First-principles data

compound	system	method	remark	titanium 2p3/2 electron binding energy below the Fermi level after calibration against a single experimental peak [eV]
bare C54-TiSi2(001)	surface Ti atom (bonded to 8 Si, and to Cl of the adsorbate; 0.1 Å above the adsorbate-free surface's top heavy atom) beside reacted Si2Cl6 (split into Cl2Si2 (on Si and Ti), 3 × Cl (on Ti) and Cl (on Si and Ti)), coverage 0.64 per nm²	r2SCAN ΔSCF on r2SCAN+rVV10 geometries	its lab check passed, but had no case like this; the thin slab distorts; the surface is metastable, as it has a lower form; its calibration, in a metal, may not carry over; other products may be lower	454.18
bare TiN (100) substrate	surface Ti atom (bonded to 5 N, and to Cl of the adsorbate; 0.1 Å below the adsorbate-free surface's top heavy atom; one of 3 alike) beside the adsorbed product of the step HfCl4 → HfCl3* + Cl*, surface concentration Γ = 0.86 nm⁻²	r2SCAN ΔSCF on r2SCAN+rVV10 geometries	its lab check passed, but had no case like this; the program warned about the relaxation's electronic state; its calibration, in a metal, may not carry over; the product may have lower forms	454.74